DFT results

At the r2SCAN+U level, farringtonite-type Co<sub>2</sub>MgO<sub>8</sub>P<sub>2</sub>(010) surface (outermost layer half a layer of Mg, subsurface O) shows a Δz of surface Mg (positive away from the slab center) of -0.71 Å. According to DFT (r2SCAN), the (311) surface of Ta2O5 (C2/m) (ending in half a plane of O over Ta, half a plane of O and O) has a Δz of surface O (positive away from the slab center) of 0.20 Å. According to r2SCAN+rVV10, AgCu<sub>2</sub>SbTe<sub>4</sub>(001) surface (I-42m) (outermost layer half a layer of Cu, subsurface 2 Te) has a Δz of surface Cu (positive away from the slab center) of -1.36 Å. At the DFT (r2SCAN) level, Ni<sub>5</sub>Pt<sub>2</sub>(001) surface (C2/m) (outermost layer Ni, subsurface Ni and Pt) shows a Δz of surface Ni (positive away from the slab center) of -0.11 Å. At the r2SCAN+rVV10 level, 2H-gallium antimonide(10-10) surface (outermost layer GaSb, subsurface GaSb) shows a Δz of surface Ga (positive away from the slab center) of -0.57 Å and a Δz of surface Sb (positive away from the slab center) of 0.28 Å. According to DFT (r2SCAN), the (101) surface of CeCu2Ge2 (I4/mmm) (ending in half a plane of Ce over Cu) has a Δz of surface Ce (positive away from the slab center) of -0.26 Å. According to DFT (r2SCAN), double perovskite Ba<sub>2</sub>O<sub>6</sub>SbY(110) surface (outermost layer 2 O, subsurface Ba<sub>2</sub>YSbO<sub>2</sub>) has a Δz of surface O (positive away from the slab center) of -0.19 Å. According to DFT (r2SCAN), O<sub>5</sub>TaV(101) surface (P4/n) (outermost layer O, subsurface half a layer of O and O) has a Δz of surface O (positive away from the slab center) of 0.38 Å. According to DFT (r2SCAN), B<sub>2</sub>C<sub>2</sub>Er(001) surface (P4/mbm) (outermost layer half a layer of Er, subsurface B<sub>2</sub>C<sub>2</sub>) has a Δz of surface Er (positive away from the slab center) of -0.14 Å. At the r2SCAN+rVV10 level, S<sub>3</sub>Sb<sub>16</sub>Se<sub>21</sub>(-112) surface (P-1) (outermost layer Se<sub>3</sub>S, subsurface Sb<sub>8</sub>Se<sub>6</sub>) shows a Δz of surface Se (positive away from the slab center) of -0.09 Å and a Δz of surface S (positive away from the slab center) of -0.22 Å. At the DFT (r2SCAN) level, the (100) surface of TiGeO4 (Cmmm) (ending in O over TiGeO2) shows a Δz of surface O (positive away from the slab center) of -0.01 Å. According to DFT (r2SCAN), the (101) surface plane of NaBC<sub>4</sub>O<sub>8</sub> (sodium bis(oxalato)borate) (Cmcm) (outermost layer half a layer of O, subsurface half a layer of O, half a layer of C, half a layer of NaB, half a layer of C, half a layer of O, half a layer of O and 2 O) has a Δz of surface O (positive away from the slab center) of 0.04 Å. According to r2SCAN+rVV10, the (010) surface of SnTe2 (Pbca) (ending in Te over Sn) has a Δz of surface Te (positive away from the slab center) of -0.08 Å. At the DFT (r2SCAN) level, the (0001) surface of Ti2In2N (R-3m) (ending in In over Ti) shows a Δz of surface In (positive away from the slab center) of 0.06 Å. At the r2SCAN+rVV10 level, Ag<sub>3</sub>BiTe<sub>4</sub>(100) surface (C2/m) (outermost layer half a layer of Ag, subsurface Te) shows a Δz of surface Ag (positive away from the slab center) of -1.44 Å. According to DFT (r2SCAN), O<sub>9</sub>P<sub>3</sub>Ru(01-1) surface (P-1) (outermost layer O, subsurface P) has a Δz of surface O (positive away from the slab center) of 0.08 Å. According to DFT (r2SCAN), MgO<sub>6</sub>Sr<sub>2</sub>Te(20-1) surface (C2/m) (outermost layer half a layer of Mg, subsurface SrO<sub>2</sub>) has a Δz of surface Mg (positive away from the slab center) of -0.49 Å. According to r2SCAN+U, the (100) surface of CaNiVO(PO4)2 (Pnma) (ending in half a plane of O over P, Ca, O, O, half a plane of O and V) has a Δz of surface O (positive away from the slab center) of -0.51 Å. According to DFT (r2SCAN), RuSiTi(001) surface (Pnma) (outermost layer Ti, subsurface Si) has a Δz of surface Ti (positive away from the slab center) of -0.30 Å. At the r2SCAN+rVV10 level, the (100) surface plane of MFM-300(In) (C<sub>16</sub>H<sub>8</sub>In<sub>2</sub>O<sub>10</sub>) (outermost layer H (out of In<sub>2</sub>H), subsurface half a layer of H<sub>2</sub>O<sub>4</sub>, 2 O, 2 In (out of In<sub>2</sub>H) and 2 C) shows a Δz of surface H (positive away from the slab center) of -0.23 Å. At the DFT (r2SCAN) level, BiKO<sub>2</sub>(001) surface (C2/c) (outermost layer O, subsurface KBi) shows a Δz of surface O (positive away from the slab center) of -0.09 Å. According to r2SCAN+rVV10, Cd<sub>2</sub>HgSeTe<sub>2</sub>(100) surface (Cmc2<sub>1</sub>) (outermost layer Te, subsurface Cd) has a Δz of surface Te (positive away from the slab center) of 0.24 Å. According to r2SCAN+rVV10, the (011) surface of SrLaAgSeS2 (Cmcm) (ending in Ag over S) has a Δz of surface Ag (positive away from the slab center) of 0.01 Å. According to DFT (r2SCAN), the (001) surface of SrO2 (I4/mmm) (ending in O over Sr) has a Δz of surface O (positive away from the slab center) of 0.02 Å. At the DFT (r2SCAN) level, Al<sub>2</sub>PtSr(100) surface (Cmcm) (outermost layer Al2PtSr, subsurface Al2PtSr) shows a Δz of surface Sr (positive away from the slab center) of -0.03 Å, a Δz of surface Al (positive away from the slab center) of 0.03 Å and a Δz of surface Pt (positive away from the slab center) of -0.15 Å. At the DFT (r2SCAN) level, the (11-1) surface of CoIn2 (P-1) (ending in In over Co) shows a Δz of surface In (positive away from the slab center) of 0.10 Å. According to DFT (r2SCAN), CaCuP(10-12) surface (P6<sub>3</sub>/mmc) (outermost layer CuP, subsurface 2 Ca) has a Δz of surface P (positive away from the slab center) of -0.13 Å and a Δz of surface Cu (positive away from the slab center) of -0.15 Å. At the r2SCAN+rVV10 level, the (100) surface plane of BS<sub>2</sub> (boron disulfide) (P2<sub>1</sub>/c) (outermost layer S, subsurface 2 S) shows a Δz of surface S (positive away from the slab center) of 0.00 Å. According to DFT (r2SCAN), Al<sub>2</sub>Co<sub>2</sub>Si(0001) surface (P-3m1) (outermost layer Al, subsurface Co) has a Δz of surface Al (positive away from the slab center) of -0.03 Å. At the DFT (r2SCAN) level, HoRuSi(101) surface (Pnma) (outermost layer Ho, subsurface HoSi) shows a Δz of surface Ho (positive away from the slab center) of -0.07 Å. At the r2SCAN+U level, the (010) surface of CrNbO4 (C2/m) (ending in CrNbO4 over CrNbO4) shows a Δz of surface Nb (positive away from the slab center) of -0.11 Å and a Δz of surface Cr (positive away from the slab center) of -0.04 Å. At the DFT (r2SCAN) level, CCr<sub>2</sub>SiY(100) surface (Cmcm) (outermost layer CCr2SiY, subsurface CCr2SiY) shows a Δz of surface Cr (positive away from the slab center) of -0.02 Å, a Δz of surface Y (positive away from the slab center) of -0.25 Å, a Δz of surface Si (positive away from the slab center) of 0.17 Å and a Δz of surface C (positive away from the slab center) of -0.22 Å.